Calculated properties

When orthorhombic Ca3Zr2O7 (Cmc21) is calculated with r2SCAN meta-GGA, the bulk modulus K is 144 GPa.